Calculated properties

| formula | symmetry | case | theory | remark | theoretical E<sub>gap</sub> [eV] |
|---|---|---|---|---|---|
| RbDyS2 | R-3m | - | HSE06 | 4f levels left out | 3.11 |
| Na2SO3 | P-3 | - | HSE06 | - | 6.45 |
| Ba2TiPoO6 | Fm-3m | - | HSE06 with spin-orbit coupling | - | 2.56 |
| Ir<sub>3</sub>TlS<sub>5</sub> | No. 12 | - | r²SCAN+rVV10 | - | 0.45 |
| InLiK<sub>2</sub>F<sub>6</sub> | No. 164 | - | PBE0 | - | 8.26 |
| SnCaBa | No. 62 | - | HSE06 | - | 0.63 |
| Ir<sub>7</sub>Hf<sub>4</sub>Si<sub>6</sub> | No. 229 | spin-paired calculation | PBE | - | 0.00 |
| CoAlB | Cmcm | - | r²SCAN | - | 0.00 |